First-principles data

Formula & System & Method & Remark & Result \\
\hline
clean Al(111) surface & O atom (bonded to H and C, and to Al of the surface) of intact adsorbed acetic acid, adsorbed at a surface density of 0.91 × 10¹⁴ per cm² & r²SCAN ΔSCF on r²SCAN+rVV10 geometries & its lab check passed, but had no case like this & BE(O 1s) relative to the Fermi edge with single-line experimental calibration 533.10 eV \\
bare m-HfO$_{2}$($\bar{1}$11) surface & surface O atom (bonded to 2 Hf, and to Si of the adsorbate; 0.1 Å above the adsorbate-free surface's top heavy atom) beside reacted SiH3(NiPr2) (split into C6H16NSi (on O) and H (on Hf)), adsorbed at a surface density of 0.76 × 10¹⁴ per cm² & HSE06 ΔSCF on r²SCAN+rVV10 geometries & its lab check passed, but had no case like this; other products may be lower & O 1s XPS binding energy referred to the vacuum level of the surface before adsorption and calibrated to a single measured peak 536.50 eV; binding energy offset of the oxygen 1s photoemission peak from the substrate's own peak 1.01 eV \\
amorphous HfO2 between W(110) electrodes with 6.2 more O per nm² & O atom (bonded to 3 W at 2.09 to 2.15 Å and 1 Hf at 2.25 Å; 1.4 Å outside the electrode's outer plane) in a stack & r²SCAN ΔSCF & atoms' shifts narrowly missed their lab check; one small model of the interface; the stack has a lower, rebuilt form; the oxide's binding energies are probably too high & O 1s XPS peak position in binding energy (E$_{F}$ = 0, calibrated to one measured peak) 531.21 eV \\
α-cristobalite SiO2(101) with 4.9 single silanols per nm² & surface O atom (bonded to Si, and to Hf of the adsorbate; 0.3 Å below the adsorbate-free surface's top heavy atom) beside the adsorbed product of the step O-Hf(C5H5)(NMe2)2* + H → O-Hf(C5H5)(NMe2)* + HNMe2 (earlier: HfCp(NMe2)3 binds at O-H and loses NMe2 as HNMe2), coverage 0.61 per nm² & PBEsol ΔSCF on r²SCAN+rVV10 geometries & its lab check passed, but had no case like this; the product may have lower forms & O 1s XPS binding energy referred to the vacuum level of the surface before adsorption and calibrated to a single measured peak 536.52 eV; binding energy offset of the oxygen 1s photoemission peak from the substrate's own peak -1.42 eV \\
clean W(110) surface & O atom (bonded to 3 W of the surface; one of 4 alike) of reacted RuO4 (split into Ru (on W) and 4 × O (on W)), adsorbed at a surface density of 0.88 × 10¹⁴ per cm² & r²SCAN ΔSCF on r²SCAN+rVV10 geometries & its lab check passed, but had no case like this; other products may be lower & BE(O 1s) relative to the Fermi edge with single-line experimental calibration 530.42 eV \\
Ru(0001) surface with a 1/4 ML p(2×2) oxygen adlayer in hcp hollow sites & surface O atom (bonded to 3 Ru, and to Si of the adsorbate; 0.2 Å above the adsorbate-free surface's top heavy atom) beside reacted SiH(NMe2)3 (split into C6H18N3Si (on O) and H (on Ru)), adsorbed at a surface density of 0.99 × 10¹⁴ per cm² & RPBE ΔSCF on r²SCAN+rVV10 geometries & its lab check passed, but had no case like this; other products may be lower & BE(O 1s) relative to the Fermi edge with single-line experimental calibration 531.31 eV \\
pristine NiAl (110) facet & O atom (bonded to C; O-C 1.17 Å) of intact adsorbed Co(CO)3(NO), adsorbed at a surface density of 1.08 × 10¹⁴ per cm² & RPBE ΔSCF on r²SCAN+rVV10 geometries & its lab check passed, but had no case like this & BE(O 1s) relative to the Fermi edge with single-line experimental calibration 531.35 eV \\
hydroxylated (0001) surface of α-Al$_{2}$O$_{3}$ with a bridging OH density of 15.3 nm⁻² & O atom (in a molecule with no bond to the surface; bonded to C; accepting 2 H bonds from O) of intact adsorbed acetic acid, adsorbed at a surface density of 0.73 × 10¹⁴ per cm² & HSE06 ΔSCF on r²SCAN+rVV10 geometries & - & O 1s XPS binding energy referred to the vacuum level of the surface before adsorption and calibrated to a single measured peak 536.61 eV; binding energy offset of the oxygen 1s photoemission peak from the substrate's own peak 2.45 eV \\
pristine RuAl (110) facet & O atom (in CO; bonded to C) of reacted Mo(CO)6 (split into C5MoO5 (on Al and Ru) and CO (on Al and Ru)), adsorbed at a surface density of 1.00 × 10¹⁴ per cm² & r²SCAN ΔSCF on r²SCAN+rVV10 geometries & its lab check passed, but had no case like this; other products may be lower & BE(O 1s) relative to the Fermi edge with single-line experimental calibration 530.74 eV \\
fluorinated hexagonal La2O3(0001), with 15.0 F per nm² & surface O atom (bonded to 4 La; 2.3 Å below the surface's top heavy atom) & HSE06 ΔSCF on r²SCAN+rVV10 geometries & its lab check passed, but had no case like this; one of several forms of this termination; the surface is metastable, as it has a lower form; a little less sure, as it converged slowly & binding energy E$_{b}$ of the oxygen 1s level with respect to the vacuum level on a scale anchored to one measured peak 534.58 eV \\
bare amorphous InGaZnO$_{4}$ substrate & O atom (bonded to C and Si; O-C 1.42 Å, O-Si 1.64 Å) of intact adsorbed Si(OEt)4, adsorbed at a surface density of 0.86 × 10¹⁴ per cm² & HSE06 ΔSCF on r²SCAN+rVV10 geometries & its lab check passed, but had no case like this; one small patch, and a learned potential made the glass; at best metastable, as a reacted form is lower & O 1s XPS binding energy referred to the vacuum level of the surface before adsorption and calibrated to a single measured peak 537.62 eV; binding energy offset of the oxygen 1s photoemission peak from the substrate's own peak 1.57 eV \\
Si(100)(2×1) with 0.5 ML OH and 0.5 ML H paired on each dimer, with OH confined to one side of the row & surface O atom (bonded to H and Si, and to Al of the adsorbate; donating an H bond to O; 0.1 Å below the adsorbate-free surface's top heavy atom) beside intact adsorbed AlCl3, adsorbed at a surface density of 0.85 × 10¹⁴ per cm² & HSE06 ΔSCF on r²SCAN+rVV10 geometries & its lab check passed, but had no case like this & O 1s XPS binding energy referred to the vacuum level of the surface before adsorption and calibrated to a single measured peak 537.79 eV \\